First-principles data

ZrCo₃Si₂ (C2/m) by r2SCAN+rVV10 -> crystal density 7.05 g cm⁻³, energy above the lowest-energy combination of other phases 30 meV atom⁻¹, E_coh 5.70 eV atom⁻¹, density of states at the Fermi level 0.39 per eV per atom
Nb₂PdS₆ (C2/m) by r2SCAN+rVV10 -> crystal density 4.60 g cm⁻³, energy above the lowest-energy combination of other phases -11 meV atom⁻¹, E_coh 5.02 eV atom⁻¹, density of states at the Fermi level 0.14 per eV per atom
B1 strontium telluride by r²SCAN -> crystal density 4.74 g cm⁻³, energy above the lowest-energy combination of other phases -338 meV atom⁻¹, E_coh 4.07 eV atom⁻¹; vs lab value: density 4.83 g/cm³ (rock-salt), cohesive energy 660 kJ/mol, or 3.42 eV per atom (heats of formation)
TlSe-type TlInS2 (I4/mcm) by r2SCAN+rVV10 -> crystal density 6.29 g cm⁻³, energy above the lowest-energy combination of other phases 30 meV atom⁻¹, E_coh 3.47 eV atom⁻¹